Relaxed structures from a DFT study of interstitial H near the interface of amorphous Al2O3 on amorphous SiO2

They can include metastable forms and reference structures, such as a clean host or a free molecule. Learned potentials proposed many of the starting structures, and made any amorphous part.

A periodic cell (Al52HO148Si35, net moment 1 μB), relaxed in r2SCAN:
236
Lattice="11 0 0 0 11 0 0 0 24.3453" pbc="T T T"
Al 2.398 8.466 0.037
Al 5.347 1.032 0.097
Al 2.488 2.942 0.119
O 2.879 6.39 0.185
Si 7.136 7.468 0.226
O 1.028 1.982 0.341
O 4.198 8.766 0.293
Si 8.914 5.221 0.412
O 4.062 2.185 0.476
Al 6.001 4.854 0.557
O 2.387 10.349 0.594
Al 0.873 0.247 0.767
Al 10.506 2.849 0.835
O 7.659 4.396 1.107
O 9.425 1.582 1.17
O 6.082 6.582 1.154
Al 9.861 7.824 1.221
O 8.099 8.369 1.222
Al 3.845 10.042 1.595
O 5.146 0.223 1.705
O 2.636 3.724 1.746
O 9.531 6.108 1.656
O 1.89 8.05 1.69
Al 2.387 6.361 1.917
O 5.439 4.134 2.043
Al 4.172 2.971 2.15
O 10.914 3.565 2.401
O 0.624 10.897 2.513
Al 8.503 1.297 2.563
O 10.527 8.569 2.603
Al 7.413 9.124 2.815
O 7.492 10.866 2.776
O 1.188 5.568 2.914
Al 5.44 6.806 2.895
O 5.797 8.498 2.922
Al 1.267 9.227 2.878
Al 7.134 4.138 2.973
Al 10.323 5.183 2.971
O 7.081 2.303 3.085
Al 5.924 0.889 3.243
Al 1.521 3.711 3.172
O 3.694 6.461 3.165
O 3.079 9.9 3.168
O 4.416 2.016 3.607
O 8.759 4.417 3.664
Al 0.318 0.909 3.925
O 1.664 2.02 3.87
O 6.366 5.635 3.906
O 9.59 1.368 3.965
O 8.383 8.39 4.064
O 10.182 6.281 4.324
Al 10.203 8.01 4.32
O 2.76 4.095 4.415
O 0.989 8.565 4.508
Al 3.867 10.295 4.678
O 5.548 10.851 4.663
Al 3.041 5.775 4.761
Al 3.152 2.354 4.966
Al 9.131 5.192 5.326
Al 9.402 2.356 5.423
O 10.882 3.27 5.42
O 0.241 10.91 5.447
O 2.989 0.542 5.584
O 3.563 8.805 5.601
Al 6.223 5.944 5.742
O 4.41 5.719 5.811
Al 7.887 8.219 5.777
O 8.372 3.648 6.04
O 8.009 6.393 6
Al 1.878 8.331 5.962
O 1.996 6.591 6.107
O 6.106 7.736 6.127
O 7.97 10.039 6.093
Al 6.501 0.032 6.211
O 9.84 8.354 6.165
Al 9.693 10.416 6.436
Al 1.594 0.151 6.575
O 6.553 1.672 6.592
O 3.525 2.965 6.659
O 10.307 5.463 6.703
O 9.474 1.218 6.75
Al 4.729 8.515 6.876
Al 10.985 3.909 7.019
O 6.103 4.599 7.006
Al 7.111 3.17 7.143
Al 4.341 4.542 7.249
O 5.595 9.993 7.246
O 1.684 9.512 7.337
Al 9.816 6.897 7.587
O 1.267 1.448 7.697
O 1.55 4.224 7.671
Al 1.838 5.937 7.817
Al 2.523 2.796 8.236
O 10.127 10.461 8.18
Al 10.507 1.298 8.332
O 3.537 5.85 8.323
O 10.129 3.096 8.367
O 0.461 6.956 8.436
O 8.769 8.103 8.501
O 3.984 8.733 8.505
O 8.719 5.675 8.72
O 7.354 3.281 8.948
O 4.247 3.58 8.953
Al 2.417 9.37 9.003
Al 5.705 9.587 8.983
Al 8.943 9.69 9.225
Al 8.976 4.031 9.328
O 7.322 10.354 9.325
Al 7.746 6.976 9.375
O 6.209 7.876 9.566
O 5.052 0.085 9.715
Al 5.818 3.604 9.829
O 1.923 2.716 9.924
O 2.422 10.844 9.954
Al 3.692 5.299 10.113
O 10.828 1.017 10.172
O 1.733 5.433 10.165
Al 0.662 6.862 10.218
O 1.871 8.198 10.296
O 5.591 5.246 10.377
Al 6.665 0.604 10.522
Al 1.581 1.226 10.799
O 9.53 9.845 10.837
O 8.289 1.194 10.927
O 9.77 4.14 10.877
O 5.906 2.355 11.098
O 7.763 6.703 11.103
O 3.973 6.846 11.073
Al 4.018 10.799 11.105
Si 9.655 0.393 11.207
Al 5.828 6.921 11.154
O 10.3 7.226 11.167
Al 1.501 3.942 11.267
Si 2.913 7.955 11.607
O 3.314 4.127 11.669
O 3.663 9.298 11.873
O 5.807 10.865 11.946
O 3.082 0.965 12.052
Si 9.029 7.037 12.122
O 0.935 2.358 12.169
O 7.572 3.935 12.215
Si 9.149 4.26 12.369
Si 6.433 2.897 12.598
O 0.902 4.928 12.616
O 10.199 0.604 12.718
O 5.953 7.717 12.705
O 1.991 7.347 12.769
O 9.237 5.72 13.033
O 8.525 8.196 13.128
Si 10.787 2.007 13.297
O 5.306 3.803 13.325
Si 3.705 3.994 13.265
O 9.706 3.169 13.387
Si 6.078 0.179 13.516
O 6.861 1.621 13.505
Si 1.654 5.954 13.572
Si 3.229 1.084 13.688
Si 7.01 8.313 13.746
O 3.094 2.667 13.993
O 3.096 5.289 14.028
O 6.807 9.895 14.135
O 4.635 0.47 14.18
O 2.11 0.19 14.42
O 0.197 1.807 14.834
O 0.732 6.361 14.818
O 6.899 7.48 15.145
Si 1.045 0.646 15.555
O 0.14 10.427 16.042
Si 0.036 6.533 16.244
O 10.421 8.012 16.436
O 9.824 5.502 16.543
Si 6.6 7.485 16.732
O 1.827 1.242 16.812
H 6.59 9.923 16.802
O 6.971 10.816 16.859
O 5.245 6.682 17.144
Si 10.662 9.408 17.199
O 1.14 6.261 17.383
O 7.768 6.778 17.573
O 8.647 1.567 17.739
O 1.512 3.657 17.7
O 3.196 8.119 17.827
Si 8.887 5.671 17.86
O 9.31 9.96 17.884
Si 8.111 0.041 17.981
Si 1.794 2.138 18.134
O 8.233 4.226 18.129
Si 1.733 5.119 18.341
Si 4.127 6.858 18.286
O 0.78 9.189 18.349
O 3.3 5.474 18.458
Si 8.174 2.753 18.743
O 3.236 2.015 18.863
Si 2.286 8.977 18.864
O 9.716 6.225 19.144
O 2.947 10.42 19.076
O 0.708 1.544 19.208
O 6.642 2.427 19.199
O 7.443 10.975 19.486
O 0.98 5.111 19.774
O 4.701 7.19 19.785
Si 3.407 0.744 19.86
O 9.134 2.618 20.04
Si 6.447 1.1 20.127
O 4.939 0.572 20.231
O 2.353 8.15 20.266
Si 10.64 5.777 20.402
Si 0.817 1.358 20.831
Si 3.672 7.547 21.005
O 2.389 1.007 21.129
O 9.739 4.791 21.315
O 10.833 0.235 21.422
Si 9.753 3.198 21.411
O 0.115 6.883 21.431
O 0.301 2.717 21.55
O 6.786 1.522 21.627
O 3.347 6.258 21.911
O 4.358 8.667 21.953
O 9.934 8.977 22.148
Si 0.075 7.931 22.636
Si 10.026 10.504 22.633
O 8.87 2.67 22.654
O 8.535 0.079 22.862
Si 7.773 1.499 22.888
O 1.572 8.475 22.896
O 2.496 4.112 23.236
Si 3.426 5.415 23.286
Si 5.067 9.197 23.278
O 5.159 10.772 23.299
O 6.472 8.402 23.475
O 4.963 4.968 23.573
O 8.042 6.301 23.862
O 10.779 10.495 24.049
O 10.59 7.406 24.088
O 6.864 1.796 24.188
O 10.062 4.27 24.252

A periodic cell (Al52HO148Si35, charge -1), relaxed in r2SCAN:
236
Lattice="11 0 0 0 11 0 0 0 24.3453" pbc="T T T"
Al 2.397 8.427 0.026
Al 5.347 1.014 0.102
Al 2.49 2.924 0.121
O 2.885 6.367 0.187
Si 7.128 7.452 0.232
O 1.033 1.962 0.349
O 4.197 8.733 0.314
Si 8.916 5.209 0.413
O 4.063 2.169 0.486
Al 6.012 4.839 0.561
O 2.392 10.324 0.587
Al 0.881 0.224 0.764
Al 10.51 2.838 0.831
O 7.666 4.38 1.119
O 9.429 1.572 1.173
O 6.075 6.567 1.164
Al 9.857 7.814 1.222
O 8.091 8.351 1.232
Al 3.844 10.021 1.592
O 5.143 0.207 1.716
O 9.528 6.096 1.663
O 1.877 8.025 1.683
O 2.635 3.711 1.753
Al 2.388 6.34 1.918
O 5.443 4.12 2.047
Al 4.174 2.962 2.151
O 10.915 3.555 2.398
O 0.635 10.877 2.513
Al 8.505 1.288 2.563
O 10.525 8.555 2.608
Al 7.41 9.111 2.822
O 7.495 10.854 2.779
O 1.185 5.556 2.919
Al 5.432 6.792 2.901
O 5.796 8.483 2.937
Al 1.269 9.202 2.879
Al 7.136 4.128 2.978
Al 10.32 5.17 2.976
O 7.083 2.291 3.093
Al 5.923 0.878 3.245
Al 1.517 3.702 3.18
O 3.686 6.451 3.176
O 3.081 9.875 3.168
O 4.416 2.01 3.61
O 8.76 4.407 3.67
Al 0.323 0.889 3.919
O 1.658 2.012 3.882
O 6.364 5.624 3.908
O 9.6 1.366 3.96
O 8.383 8.385 4.072
O 10.184 6.272 4.33
Al 10.202 8.002 4.329
O 2.755 4.089 4.423
O 0.993 8.545 4.515
Al 3.868 10.277 4.68
O 5.546 10.843 4.665
Al 3.026 5.771 4.783
Al 3.155 2.348 4.97
Al 9.137 5.19 5.336
Al 9.412 2.37 5.41
O 10.876 3.316 5.403
O 0.246 10.899 5.443
O 2.992 0.532 5.58
O 3.561 8.794 5.611
Al 6.224 5.942 5.743
O 4.41 5.717 5.811
Al 7.888 8.217 5.788
O 8.371 3.647 6.037
O 8.005 6.39 5.993
Al 1.873 8.319 5.981
O 1.995 6.583 6.148
O 6.106 7.732 6.139
O 7.972 10.043 6.091
Al 6.5 0.031 6.215
O 9.838 8.356 6.169
Al 9.694 10.423 6.433
Al 1.597 0.148 6.574
O 6.557 1.671 6.594
O 9.492 1.23 6.734
O 3.535 2.959 6.658
O 10.294 5.474 6.725
Al 4.728 8.51 6.89
Al 0 3.929 7.015
O 6.105 4.596 7
Al 7.116 3.17 7.142
O 5.595 9.989 7.244
Al 4.343 4.548 7.254
O 1.685 9.516 7.344
Al 9.811 6.906 7.616
O 1.271 1.457 7.682
O 1.569 4.231 7.664
Al 1.845 5.941 7.899
Al 2.534 2.799 8.234
O 10.123 10.474 8.174
Al 10.514 1.31 8.328
O 3.568 5.87 8.331
O 10.137 3.11 8.356
O 0.447 6.981 8.457
O 8.747 8.121 8.5
O 3.985 8.744 8.513
O 8.715 5.699 8.746
O 7.374 3.302 8.938
O 4.265 3.594 8.942
Al 2.423 9.391 9.013
Al 5.703 9.609 8.992
Al 8.929 9.711 9.218
Al 8.994 4.048 9.334
O 7.317 10.395 9.303
Al 7.739 7 9.411
O 6.213 7.919 9.607
O 5.044 0.119 9.689
Al 5.838 3.649 9.814
O 1.921 2.729 9.914
O 2.422 10.873 9.947
Al 3.723 5.336 10.126
O 1.74 5.468 10.106
O 10.834 1.032 10.162
Al 0.655 6.894 10.245
O 1.881 8.218 10.299
O 5.612 5.29 10.371
Al 6.661 0.654 10.498
Al 1.582 1.247 10.809
O 9.52 9.866 10.826
O 8.297 1.223 10.901
O 9.829 4.158 10.865
O 5.919 2.394 11.065
O 7.767 6.738 11.138
O 3.99 6.869 11.105
Al 4.032 10.843 11.103
Si 9.653 0.413 11.196
Al 1.494 3.968 11.239
Al 5.852 6.969 11.225
O 10.291 7.266 11.182
O 3.307 4.16 11.636
Si 2.926 7.988 11.613
O 3.683 9.331 11.848
O 5.788 10.939 11.918
O 3.066 0.98 12.056
O 7.608 3.966 12.131
O 0.935 2.386 12.168
Si 9.032 7.071 12.165
Si 9.181 4.283 12.355
Si 6.453 2.961 12.56
O 0.909 4.988 12.558
O 10.208 0.617 12.701
O 1.985 7.394 12.762
O 5.988 7.776 12.766
O 9.268 5.731 13.03
O 5.316 3.869 13.246
Si 3.719 4.034 13.237
O 8.547 8.207 13.186
Si 10.79 2.016 13.298
O 9.711 3.18 13.373
Si 6.102 0.25 13.486
O 6.873 1.695 13.471
Si 1.658 5.986 13.552
Si 3.239 1.115 13.696
Si 7.033 8.384 13.845
O 3.116 2.706 13.97
O 3.099 5.325 13.986
O 6.92 10.021 14.047
O 4.657 0.515 14.161
O 2.128 0.224 14.444
O 0.184 1.789 14.834
O 0.737 6.358 14.794
O 6.877 7.836 15.339
Si 1.04 0.643 15.58
Si 6.546 6.298 16.11
O 0.152 10.418 16.082
Si 0.061 6.503 16.238
O 10.444 7.983 16.405
O 9.911 5.417 16.526
H 6.928 9.513 16.519
O 1.813 1.268 16.829
O 6.927 10.393 16.932
O 5.234 6.784 17.089
Si 10.67 9.353 17.211
O 1.204 6.279 17.347
O 7.667 6.518 17.409
O 8.538 1.376 17.705
O 1.607 3.689 17.707
Si 8.87 5.569 17.78
O 3.219 8.171 17.863
O 9.333 9.859 17.942
Si 8.047 10.832 17.991
Si 1.834 2.169 18.147
O 8.425 4.049 18.131
Si 1.785 5.165 18.343
Si 4.206 6.915 18.255
O 0.773 9.131 18.369
O 3.33 5.549 18.53
Si 8.196 2.596 18.719
O 3.277 1.994 18.864
Si 2.276 8.956 18.9
O 9.675 6.233 19.059
O 0.743 1.608 19.237
O 6.652 2.354 19.211
O 2.847 10.429 19.178
O 7.394 10.872 19.509
O 0.952 5.132 19.738
O 4.744 7.236 19.793
Si 3.397 0.747 19.895
O 9.13 2.405 20.049
Si 6.436 1.028 20.133
O 4.921 0.519 20.257
Si 10.574 5.764 20.316
O 2.341 8.107 20.294
Si 0.835 1.396 20.855
Si 3.688 7.519 20.987
O 2.414 1.098 21.174
O 9.651 4.731 21.163
O 10.91 0.219 21.447
Si 9.699 3.153 21.36
O 0.011 6.822 21.428
O 6.755 1.447 21.645
O 0.254 2.72 21.59
O 3.374 6.225 21.906
O 4.32 8.639 21.989
O 9.935 8.978 22.136
O 8.798 2.716 22.634
Si 0.034 7.885 22.616
Si 10.061 10.498 22.63
O 8.585 0.107 22.861
Si 7.765 1.494 22.881
O 1.535 8.404 22.907
O 2.498 4.094 23.241
Si 3.434 5.393 23.279
Si 5.054 9.171 23.289
O 5.137 10.745 23.324
O 6.468 8.389 23.485
O 4.966 4.937 23.585
O 8.019 6.274 23.869
O 10.528 7.376 24.072
O 10.784 10.459 24.065
O 6.867 1.767 24.2
O 10.065 4.259 24.251

A periodic cell (Al52HO148Si35, charge -1), relaxed in r2SCAN:
236
Lattice="11 0 0 0 11 0 0 0 24.3453" pbc="T T T"
Al 2.39 8.444 0.029
Al 5.345 1.025 0.087
Al 2.477 2.926 0.113
O 2.87 6.382 0.186
Si 7.122 7.458 0.226
O 1.017 1.968 0.344
O 4.186 8.757 0.3
Si 8.907 5.216 0.41
O 4.051 2.169 0.47
Al 5.996 4.841 0.55
O 2.371 10.341 0.59
Al 0.855 0.233 0.765
Al 10.496 2.839 0.832
O 7.654 4.386 1.108
O 9.418 1.573 1.179
O 6.069 6.569 1.157
Al 9.852 7.818 1.214
O 8.086 8.357 1.224
Al 3.829 10.042 1.583
O 5.137 0.216 1.704
O 2.628 3.705 1.746
O 9.514 6.103 1.661
O 1.878 8.038 1.687
Al 2.378 6.352 1.915
O 5.433 4.116 2.036
Al 4.166 2.954 2.14
O 10.904 3.55 2.403
O 0.615 10.883 2.516
Al 8.493 1.284 2.566
O 10.519 8.554 2.602
Al 7.406 9.107 2.817
O 7.483 10.851 2.779
O 1.176 5.555 2.903
Al 5.428 6.79 2.896
O 5.794 8.479 2.937
Al 1.259 9.213 2.876
Al 7.126 4.124 2.967
Al 10.313 5.171 2.964
O 7.072 2.289 3.088
Al 5.913 0.876 3.241
Al 1.512 3.699 3.167
O 3.681 6.448 3.17
O 3.073 9.887 3.161
O 4.406 2.006 3.604
O 8.749 4.406 3.661
Al 0.309 0.896 3.926
O 1.654 2.007 3.868
O 6.353 5.616 3.903
O 9.579 1.351 3.968
O 8.379 8.374 4.064
O 10.179 6.263 4.324
Al 10.198 7.993 4.319
O 2.743 4.084 4.417
O 0.987 8.545 4.507
Al 3.859 10.276 4.675
O 5.538 10.838 4.662
Al 3.03 5.762 4.771
Al 3.141 2.34 4.961
Al 9.126 5.174 5.324
Al 9.394 2.337 5.428
O 10.874 3.251 5.42
O 0.234 10.894 5.445
O 2.979 0.524 5.578
O 3.557 8.787 5.599
Al 6.216 5.927 5.739
O 4.403 5.702 5.812
Al 7.881 8.201 5.777
O 8.364 3.63 6.037
O 8 6.375 5.991
Al 1.87 8.313 5.968
O 1.991 6.574 6.124
O 6.099 7.719 6.125
O 7.963 10.021 6.09
Al 6.493 0.014 6.211
O 9.834 8.338 6.162
Al 9.686 10.397 6.437
Al 1.587 0.134 6.574
O 6.55 1.654 6.587
O 3.519 2.946 6.651
O 10.3 5.446 6.7
O 9.467 1.199 6.752
Al 4.722 8.498 6.877
Al 10.983 3.894 7.017
O 6.098 4.58 6.997
Al 7.104 3.153 7.143
O 5.59 9.974 7.246
Al 4.337 4.521 7.251
O 1.678 9.498 7.337
Al 9.811 6.875 7.595
O 1.261 1.434 7.691
O 1.55 4.206 7.666
Al 1.835 5.917 7.849
Al 2.523 2.777 8.236
O 10.122 10.443 8.178
Al 10.504 1.281 8.336
O 3.541 5.826 8.328
O 10.122 3.08 8.361
O 0.449 6.941 8.44
O 8.76 8.086 8.496
O 3.974 8.713 8.5
O 8.711 5.658 8.711
O 7.348 3.268 8.944
O 4.25 3.546 8.938
Al 2.413 9.36 9.009
Al 5.701 9.564 8.988
Al 8.939 9.67 9.227
Al 8.97 4.016 9.327
O 7.317 10.332 9.327
Al 7.739 6.958 9.377
O 6.201 7.853 9.553
O 5.047 0.06 9.714
Al 5.811 3.585 9.832
O 1.917 2.704 9.919
O 2.418 10.838 9.948
Al 3.689 5.29 10.124
O 1.723 5.423 10.142
O 10.827 1.005 10.167
Al 0.649 6.853 10.229
O 1.861 8.185 10.293
O 5.577 5.228 10.373
Al 6.658 0.581 10.533
Al 1.582 1.215 10.805
O 9.541 9.829 10.83
O 8.288 1.171 10.92
O 9.77 4.118 10.868
O 5.899 2.332 11.091
O 7.75 6.668 11.097
O 3.963 6.837 11.069
Al 4.025 10.789 11.121
Si 9.656 0.376 11.207
Al 5.826 6.909 11.164
O 10.273 7.207 11.155
Al 1.488 3.932 11.262
Si 2.902 7.942 11.61
O 3.302 4.122 11.659
O 3.641 9.29 11.871
O 5.787 10.861 11.95
O 3.071 0.953 12.052
Si 9.008 7.02 12.129
O 0.928 2.351 12.163
O 7.565 3.908 12.188
Si 9.14 4.239 12.361
Si 6.425 2.877 12.596
O 0.887 4.926 12.597
O 10.208 0.586 12.711
O 5.946 7.726 12.684
O 1.966 7.333 12.757
O 9.231 5.695 13.021
O 8.506 8.177 13.118
Si 10.785 1.992 13.297
O 5.297 3.794 13.304
Si 3.696 3.99 13.261
O 9.692 3.143 13.372
Si 6.079 0.152 13.531
O 6.856 1.603 13.498
Si 1.628 5.944 13.577
Si 3.226 1.076 13.693
Si 6.991 8.262 13.794
O 3.087 2.662 13.983
O 3.075 5.281 14.014
O 6.819 9.875 14.113
O 4.63 0.466 14.175
O 2.102 0.189 14.422
O 0.197 1.802 14.83
O 0.701 6.348 14.811
O 6.874 7.412 15.139
Si 1.039 0.64 15.565
O 0.14 10.423 16.044
Si 0.004 6.529 16.249
O 10.422 8.021 16.431
O 9.796 5.506 16.543
O 1.82 1.25 16.815
Si 6.541 7.72 16.783
H 6.624 9.778 16.899
O 6.929 10.784 16.892
O 5.259 6.638 17.134
Si 10.644 9.411 17.21
O 1.13 6.253 17.366
O 7.723 6.811 17.548
O 8.631 1.58 17.737
O 1.51 3.658 17.709
Si 8.808 5.714 17.833
O 3.183 8.101 17.837
O 9.323 9.998 17.902
Si 8.077 0.044 17.964
Si 1.789 2.143 18.14
O 8.219 4.237 18.136
Si 1.727 5.13 18.34
Si 4.161 6.846 18.254
O 0.773 9.187 18.352
O 3.284 5.483 18.484
Si 8.155 2.765 18.731
O 3.231 2.008 18.867
Si 2.281 8.961 18.86
O 9.681 6.233 19.128
O 2.929 10.412 19.093
O 0.703 1.546 19.216
O 6.625 2.441 19.209
O 7.466 0.002 19.512
O 0.952 5.117 19.766
O 4.692 7.179 19.788
Si 3.404 0.735 19.86
O 9.113 2.618 20.042
Si 6.443 1.105 20.121
O 4.933 0.57 20.241
O 2.335 8.152 20.279
Si 10.603 5.786 20.37
Si 0.813 1.358 20.835
Si 3.66 7.531 20.983
O 2.388 1.016 21.136
O 9.728 4.798 21.317
O 10.848 0.225 21.448
Si 9.736 3.206 21.398
O 0.081 6.891 21.412
O 6.753 1.535 21.637
O 0.281 2.711 21.559
O 3.326 6.25 21.913
O 4.329 8.643 21.968
O 9.9 8.976 22.165
Si 0.044 7.919 22.625
Si 10.011 10.504 22.638
O 8.852 2.69 22.657
O 8.528 0.097 22.862
Si 7.758 1.515 22.877
O 1.535 8.468 22.91
O 2.481 4.104 23.242
Si 3.412 5.407 23.278
Si 5.051 9.182 23.274
O 5.145 10.757 23.306
O 6.459 8.394 23.481
O 4.949 4.956 23.576
O 8.02 6.286 23.863
O 10.558 7.378 24.077
O 10.745 10.479 24.07
O 6.858 1.797 24.194
O 10.061 4.268 24.264

A periodic cell (Al52HO148Si35, charge +1), relaxed in r2SCAN:
236
Lattice="11 0 0 0 11 0 0 0 24.3453" pbc="T T T"
Al 2.377 8.434 0.049
Al 5.336 1.01 0.135
Al 2.482 2.926 0.142
O 2.863 6.358 0.199
Si 7.114 7.442 0.24
O 1.024 1.967 0.345
O 4.181 8.734 0.321
Si 8.882 5.179 0.418
O 4.063 2.178 0.5
Al 5.972 4.84 0.586
O 2.369 10.311 0.591
Al 0.86 0.229 0.749
Al 10.496 2.826 0.838
O 7.628 4.369 1.124
O 9.421 1.545 1.156
O 6.055 6.567 1.168
Al 9.831 7.781 1.248
O 8.076 8.339 1.238
Al 3.823 10.014 1.617
O 5.123 0.197 1.729
O 9.522 6.06 1.655
O 1.866 8.02 1.699
O 2.618 3.713 1.763
Al 2.369 6.332 1.938
O 5.414 4.13 2.075
Al 4.153 2.965 2.183
O 10.9 3.549 2.395
O 0.602 10.875 2.494
Al 8.495 1.284 2.56
O 10.505 8.548 2.61
Al 7.392 9.113 2.831
O 7.481 10.854 2.775
O 1.17 5.546 2.941
Al 5.421 6.795 2.915
O 5.775 8.489 2.932
Al 1.245 9.204 2.883
Al 7.116 4.126 2.999
Al 10.305 5.157 2.992
O 7.07 2.289 3.086
Al 1.499 3.692 3.197
O 3.676 6.447 3.179
O 3.051 9.887 3.184
Al 5.915 0.876 3.258
O 4.407 2 3.627
O 8.745 4.394 3.684
Al 0.31 0.883 3.916
O 1.649 2.002 3.886
O 6.359 5.632 3.921
O 9.59 1.37 3.957
O 8.366 8.391 4.082
O 10.156 6.276 4.328
Al 10.184 8.004 4.337
O 2.754 4.076 4.428
O 0.969 8.554 4.516
Al 3.856 10.29 4.69
O 5.54 10.839 4.675
Al 3.027 5.761 4.776
Al 3.147 2.344 4.988
Al 9.121 5.197 5.347
Al 9.403 2.38 5.405
O 10.87 3.325 5.403
O 0.238 10.902 5.447
O 2.985 0.54 5.601
O 3.552 8.804 5.618
O 4.404 5.708 5.816
Al 6.216 5.948 5.76
Al 7.874 8.224 5.797
O 7.996 6.398 6.014
Al 1.865 8.329 5.969
O 8.37 3.654 6.059
O 1.988 6.588 6.116
O 7.964 10.048 6.105
Al 6.493 0.04 6.222
O 6.094 7.738 6.154
O 9.828 8.355 6.181
Al 9.685 10.432 6.437
Al 1.584 0.152 6.583
O 6.545 1.679 6.603
O 9.488 1.24 6.735
O 3.527 2.966 6.684
O 10.293 5.484 6.727
Al 4.719 8.526 6.896
Al 10.981 3.932 7.019
O 6.101 4.606 7.029
Al 7.108 3.174 7.155
Al 4.339 4.554 7.264
O 1.676 9.513 7.349
O 5.589 10.002 7.259
Al 9.81 6.919 7.609
O 1.262 1.456 7.701
O 1.549 4.237 7.68
Al 1.841 5.95 7.83
Al 2.514 2.806 8.239
O 10.117 10.485 8.183
Al 10.501 1.317 8.328
O 3.546 5.887 8.329
O 10.131 3.114 8.374
O 0.464 6.974 8.451
O 8.755 8.124 8.52
O 3.987 8.752 8.531
O 8.711 5.7 8.757
O 7.361 3.292 8.962
O 4.251 3.629 8.98
Al 2.413 9.378 9.01
Al 5.702 9.617 8.998
Al 8.93 9.717 9.226
Al 8.981 4.051 9.339
O 7.317 10.401 9.32
Al 7.736 7.003 9.409
O 6.213 7.926 9.634
O 5.048 0.124 9.721
Al 5.832 3.649 9.835
O 1.928 2.722 9.931
O 2.416 10.849 9.972
Al 3.72 5.333 10.116
O 10.822 1.036 10.179
O 1.759 5.451 10.168
Al 0.68 6.875 10.226
O 1.892 8.207 10.316
O 5.624 5.292 10.401
Al 6.665 0.65 10.511
Al 1.57 1.235 10.801
O 9.508 9.871 10.844
O 8.284 1.233 10.942
O 9.775 4.163 10.893
O 5.913 2.405 11.115
O 7.781 6.761 11.148
O 4.001 6.861 11.132
Al 4.008 10.816 11.098
Si 9.643 0.419 11.21
Al 5.853 6.967 11.223
O 10.332 7.257 11.187
Al 1.521 3.953 11.259
Si 2.928 7.978 11.626
O 3.326 4.137 11.682
O 3.689 9.318 11.891
O 5.822 10.896 11.944
O 3.09 0.979 12.061
Si 9.065 7.08 12.142
O 0.944 2.366 12.185
O 7.588 3.99 12.254
Si 9.171 4.299 12.388
Si 6.438 2.958 12.604
O 0.91 4.945 12.597
O 10.181 0.628 12.726
O 2.006 7.374 12.794
O 6.015 7.751 12.812
O 9.261 5.763 13.056
O 8.596 8.259 13.155
Si 10.786 2.024 13.302
O 5.311 3.851 13.349
Si 3.707 4.005 13.274
O 9.73 3.209 13.412
Si 6.088 0.241 13.496
O 6.854 1.683 13.523
Si 1.663 5.964 13.555
Si 3.236 1.09 13.69
Si 7.097 8.425 13.774
O 3.11 2.671 14.011
O 3.089 5.294 14.044
O 4.646 0.478 14.195
O 6.878 10.01 14.162
O 2.116 0.182 14.421
O 0.181 1.786 14.848
O 0.718 6.351 14.793
O 7.078 7.734 15.274
Si 1.061 0.646 15.556
O 0.158 10.44 16.119
Si 0.021 6.491 16.208
O 10.412 7.981 16.401
O 9.796 5.454 16.476
O 1.885 1.262 16.783
Si 6.82 7.67 16.823
O 5.352 7.213 17.238
Si 10.687 9.346 17.193
O 1.124 6.244 17.351
O 6.875 9.45 17.378
H 5.946 9.709 17.498
O 8.239 1.226 17.645
O 7.819 6.748 17.636
O 1.618 3.676 17.693
Si 8.893 5.534 17.816
O 3.125 8.188 17.846
O 9.3 9.812 17.914
O 8.212 4.051 17.998
Si 1.843 2.145 18.111
Si 8.013 10.686 18.147
Si 1.821 5.155 18.297
O 3.398 5.567 18.298
Si 4.144 7.007 18.297
O 0.703 9.123 18.416
Si 8.042 2.573 18.641
O 3.26 1.993 18.89
Si 2.21 8.973 18.926
O 0.718 1.538 19.138
O 9.769 6.072 19.062
O 2.848 10.428 19.09
O 6.533 2.309 19.2
O 7.269 10.801 19.568
O 1.101 5.157 19.754
O 4.663 7.258 19.819
Si 3.338 0.724 19.898
O 9.064 2.43 19.895
Si 6.343 1.029 20.195
O 4.855 0.467 20.279
O 2.303 8.134 20.307
Si 10.682 5.691 20.359
Si 0.759 1.308 20.764
O 2.318 0.991 21.143
O 9.699 4.669 21.135
Si 3.627 7.548 21.061
O 10.76 0.162 21.274
Si 9.665 3.088 21.277
O 0.216 2.65 21.467
O 0.041 6.773 21.458
O 6.712 1.462 21.661
O 3.344 6.226 21.921
O 4.308 8.673 21.994
O 9.941 8.927 22.103
O 8.789 2.635 22.543
Si 0.048 7.864 22.639
Si 10.024 10.463 22.562
O 8.53 0.037 22.802
Si 7.75 1.445 22.896
O 1.556 8.382 22.896
O 2.483 4.081 23.239
Si 3.413 5.384 23.306
Si 5.048 9.178 23.319
O 5.145 10.753 23.329
O 6.451 8.375 23.482
O 4.95 4.939 23.586
O 8.014 6.271 23.873
O 10.822 10.528 23.939
O 10.542 7.401 24.096
O 6.873 1.738 24.208
O 10.001 4.212 24.223
